First-principles data

Si3H8 adsorbed on Si-terminated tetragonal WSi2(112) precovered with 12.9 O per nm², 1.24 nm² cell
functional: rev-vdW-DF2
remark: this method missed its lab check on clean surfaces; the surface itself rearranges; it may split as it lands; may include a further rebuilding of the surface
adsorption energy (negative if bound): -0.77 eV
change in adsorption energy from the clean surface (positive if weaker): -0.22 eV

ClF3 on freestanding 1L-WS2, coverage 0.72 per nm², intact
functional: r²SCAN+rVV10
remark: not checked against measurements
adsorption energy (negative if bound): -0.37 eV

HCHO adsorbed on the MeCp-precovered Rh(111) surface (1.9 MeCp/nm²), 1.57 nm² cell
functional: optB88-vdW//rev-vdW-DF2
remark: the same calculation in rev-vdW-DF2 missed its lab check on clean surfaces
adsorption energy (negative if bound): -1.11 eV

Pt(MeCp)Me3 adsorbed on hydroxylated monoclinic HfO2(001), with 7.6 bridging OH per nm², coverage 0.95 per nm², intact
functional: RPBE-D3//r²SCAN+rVV10
remark: not checked against measurements
adsorption energy (negative if bound): -0.85 eV

PH3 adsorbed on diamond(111), with one H on each top C atom, coverage 1.14 per nm², intact
functional: RPBE-D3//r²SCAN+rVV10
remark: not checked against measurements
adsorption energy (negative if bound): -0.16 eV

RuF5 adsorbed on Ru(0001) with an H precoverage of 11.8 nm⁻², 1.02 nm² cell
functional: rev-vdW-DF2
remark: this method missed its lab check on clean surfaces
adsorption energy (negative if bound): -3.11 eV
change in adsorption energy from the clean surface (positive if weaker): 1.32 eV

HCOOH* on hfac-precovered Ir(211) (1.6 hfac/nm²), 1.82 nm² cell, hfac: hexafluoroacetylacetonate
functional: optB88-vdW//rev-vdW-DF2
remark: the same calculation in rev-vdW-DF2 missed its lab check on clean surfaces
adsorption energy (negative if bound): -1.45 eV

CH3 adsorbed on Al-terminated θ-CuAl2(001) precovered with 2.2 Me-amd per nm², 1.83 nm² cell, Me-amd: N,N'-dimethylacetamidinate
functional: RPBE//rev-vdW-DF2
remark: the same calculation in rev-vdW-DF2 missed its lab check on clean surfaces; the layer has a lower arrangement that the search missed
adsorption energy (negative if bound): -1.75 eV